At the ωB97M-V/SMD//B3LYP-D4 with no outer waters level, the aqueous conversion of [Fe(C2H5NO2)(OH)(H2O)4]²⁺ (octahedral, sextet, ligand bound by 1 carboxyl O, protonated at amine N) to [Fe(C2H4NO2)(H2O)4]²⁺ (octahedral, sextet, ligand bound by 1 amine N and 1 carboxyl O) (balanced by liquid water; ligand, in any protonation state: glycinate) (remark: not checked against measurements) shows a standard ΔG at 25 °C of 11.4 kJ/mol. According to ωB97M-V/SMD//B3LYP-D4 with no outer waters, the aqueous conversion of [TiF2(OH)3(H2O)]⁻ (distorted octahedral, singlet) to [TiF2(OH)3]⁻ (trigonal bipyramidal, singlet) (balanced by liquid water) (remark: not checked against measurements) has a standard ΔG at 25 °C of -14.5 kJ/mol. At the r2SCAN-D4/SMD//B3LYP-D4 with no outer waters level, the aqueous conversion of [In(C6H4NO2)(H2O)4]²⁺ (octahedral, singlet, ligand bound by 1 carboxyl O and 1 ring N) to [In(C6H5NO2)(OH)(H2O)4]²⁺ (octahedral, singlet, ligand bound by 1 carboxyl O, protonated at ring N) (balanced by liquid water; ligand, in any protonation state: picolinate) (remark: not checked against measurements) shows a standard ΔG at 25 °C of 19.0 kJ/mol. At the LC-ωPBE-D3(BJ)/SMD//B3LYP-D4 with no outer waters level, the aqueous conversion of [Cu(H2PO2)(H2O)5]⁺ (octahedral, doublet, ligand bound by 1 O) to [Cu(H2PO2)(H2O)4]⁺ (square pyramidal, doublet, ligand bound by 1 O) (balanced by liquid water; ligand, in any protonation state: hypophosphite) (remark: not checked against measurements) shows a standard ΔG at 25 °C of -2.5 kJ/mol.